Calculated properties

r²SCAN run on Y₂Ni₄PdAs₃ in #115 finished: permittivity at 633 nm (ε1) = 0.29, permittivity at 633 nm (ε2) = 15